Formula & Space group & Case & Functional & Result \\
\hline
Pb$_6$SnSe$_7$ (lead tin selenide) & I4/mmm, no. 139 & uniaxial [001] strain of -1% & DFT (PBE) & energy relative to the unstrained cell 1.116 meV/atom; uniaxial stress, positive in tension -1.222 GPa \\
ZrPtS$_4$ (zirconium platinum sulfide) & C2/m, no. 12 & ε$_{biax}$ = +0.75% in the (100) plane & PBE+D3(BJ) & energy relative to the unstrained cell 0.897 meV/atom; mean in-plane stress, positive in tension 1.016 GPa \\
BSb & - & sheet, -1% biaxial strain in its plane & DFT (LDA) & energy relative to the unstrained cell 5.462 meV/atom; mean in-plane stress, positive in tension -1.478 N/m \\
YCI & - & two-dimensional crystal, +1.5% in-plane uniaxial strain perpendicular to the shortest lattice vector & PET-MAD-S 1.6 (machine-learned potential) & energy relative to the unstrained cell 1.090 meV/atom; uniaxial stress, positive in tension 0.985 N/m \\
thorium oxide & Fm$\bar{3}$m, no. 225 & +5.4% shear deformation between [001] and [110] & LAK & energy relative to the unstrained cell 9.343 meV/atom; shear stress 3.666 GPa \\
Sn$_3$SeTe$_2$ & P$\bar{3}$m1, no. 164 & ε$_{biax}$ = -2.25% in the (0001) plane & DFT (PBE) & energy relative to the unstrained cell 7.563 meV/atom; mean in-plane stress, positive in tension -1.749 GPa \\
GeSi2O6 & C222 & -2.25% biaxial strain in the (001) plane, other dimensions held & DFT (LDA) & energy relative to the unstrained cell 10.67 meV/atom; mean in-plane stress, positive in tension -5.540 GPa \\
Y$_3$AlO$_6$ (yttrium aluminum oxide) & R3, no. 146 & uniaxial [11$\bar{2}$0] strain of -2.4% & PET-MAD-S 1.6 (machine-learned potential) & energy relative to the unstrained cell 4.593 meV/atom; uniaxial stress, positive in tension -4.660 GPa \\
Li$_3$Ti$_8$O$_{16}$ (lithium titanium oxide) & P$\bar{4}$m2, no. 115 & uniaxial [001] strain of +3% & CHGNet 0.3.0 (machine-learned potential) & energy relative to the unstrained cell 2.061 meV/atom; uniaxial stress, positive in tension 1.982 GPa \\
Hg$_2$Cd$_4$SeTe$_5$ & P3m1, no. 156 & ε$_{biax}$ = +1.2% in the (0001) plane & DFT (PBEsol) & energy relative to the unstrained cell 2.031 meV/atom; mean in-plane stress, positive in tension 0.868 GPa \\
Ge$_3$SiO$_8$ & P2, no. 3 & ε$_{biax}$ = +0.5% in the (001) plane & rigid-ion Morse (force field) & energy relative to the unstrained cell 0.471 meV/atom; mean in-plane stress, positive in tension 1.640 GPa \\
SmCo2Al3 & P6/mmm & +1% biaxial strain in the (0001) plane & SevenNet-l3i5 (machine-learned potential) & energy relative to the unstrained cell 1.750 meV/atom; mean in-plane stress, positive in tension 1.702 GPa \\
Fe2CoPd5 & P4/mmm & -0.75% biaxial strain in the (100) plane & EAM (force field) & energy relative to the unstrained cell 1.361 meV/atom; mean in-plane stress, positive in tension -2.131 GPa \\
β-MnO2 & P42/mnm & +6.75% shear strain between [100] and [001] & SevenNet-l3i5 (machine-learned potential) & energy relative to the unstrained cell 12.48 meV/atom; shear stress 6.161 GPa \\
aluminum orthophosphate & P2$_1$, no. 4 & ε$_{biax}$ = +3% in the (010) plane & DFT (PBE) & energy relative to the unstrained cell 4.555 meV/atom; mean in-plane stress, positive in tension 1.593 GPa \\
InAl$_3$O$_6$ (indium aluminum oxide) & R3, no. 146 & ε$_{biax}$ = +1.5% in the (10$\bar{1}$0) plane & DFT (PBEsol) & energy relative to the unstrained cell 4.941 meV/atom; mean in-plane stress, positive in tension 5.701 GPa \\